LDA gives CsCl-type AlIr an average volume per atom of 13 Å^3/atom.
PBEsol gives KBiHf2O6 [P4mm, No. 99] an electron band mass of 1.45 m_0.
LDA predicts that Zr3SnO8 [P-43m, No. 215] has an average volume per atom of 11 Å^3/atom.
OFR2 predicts that Ta3W4Ru [Pmm2, No. 25] has an average volume per atom of 16 Å^3/atom.